First-principles data

Q: What does HSE06 hybrid DFT give for tetragonal intermetallic Hf2ZrRh [P4/mmm] ([110] axis strained uniaxially by +0.8%)?
A: The average DOS within approximately ±0.2 eV of the Fermi level is 0.695 states/eV per atom, the mean Fermi velocity ⟨vF⟩ is 4.215 10⁵ m/s, the energy relative to the unstrained structure is 0.659 meV/atom and the axial stress under uniaxial loading (tensile positive) is 1.277 GPa.

Q: What does DFT (PBEsol) give for tetragonal intermetallic NiCu2Pt [P4/mmm] (lattice fixed to that of NiCu2In)?
A: The average DOS within approximately ±0.2 eV of the Fermi level is 1.327 states/eV per atom, the mean Fermi velocity ⟨vF⟩ is 2.584 10⁵ m/s, the degree of spin polarisation around EF is -24.30 % and the maximum local spin moment is 0.188 Bohr magnetons.